We ran r2SCAN+rVV10 on Fm-3m ScSe(100) on Cm B4C(010) (remark: this method failed a lab check: work of separation) and found that its work of separation is 2.27 J/m².

When a rhombohedral YOF(0001)/SiO2(101) (I-42d) stack is calculated with r2SCAN+rVV10, the work of separation is 0.41 J/m² and the interface dipole is -1.38 eV.

When a cubic Y3Al5O12(110)/rhombohedral GeTe(11-20) stack is calculated with r2SCAN+rVV10, the work of separation is 0.93 J/m² and the interface dipole is -1.11 eV.

We ran r2SCAN+rVV10 on R-3m PdCoO2(0001) on R-3 NiTiO3(0001) (remark: this method failed a lab check: work of separation) and found that its work of separation is 2.48 J/m².